Simulation summary

the reaction Si3H8* → SiH3SiH2SiH2* + H* on Si-terminated C54-TiSi2(111) precovered with 3.7 N(CH3)2 per nm², 1.36 nm² cell by rev-vdW-DF2 (remark: not checked against measurements; an adsorbed state may be short-lived; it may split as it lands; the layer rearranges into a higher form than its reference, and a lower one may exist) -> reaction energy at infinite separation of the adsorbed species -0.12 eV
hydroxylated α-cristobalite SiO2(101) with 4.9 single silanols per nm², reaction O-ZnCl* + H → O-Zn* + HCl (ligand's removal by a hydrogen atom; following O-H* + ZnCl2 → O-ZnCl* + HCl; the grafted Zn is bonded to one O and one OH of the surface), 1.63 nm² surface cell by ωB97M-V//r2SCAN+rVV10 (remark: not checked against measurements) -> ΔE_rxn from the separated reactants to the separated products 0.33 eV, reaction energy from separated reactants to adsorbed products, before desorption -0.15 eV, ΔE_des of the gaseous product 0.48 eV
the reaction CH3OH* → CH3* + OH* on Rh(100) by r2SCAN+rVV10//rev-vdW-DF2 (remark: not checked against measurements) -> reaction energy at infinite separation of the adsorbed species -0.75 eV
loss of one H atom from adsorbed CH3OH to the Ir(211) surface, leaving CH3O* and H*, at a CO precoverage of 9.1 per nm², surface cell area 1.09 nm² by rev-vdW-DF2 (remark: not checked against measurements) -> reaction energy at infinite separation of the adsorbed species 0.43 eV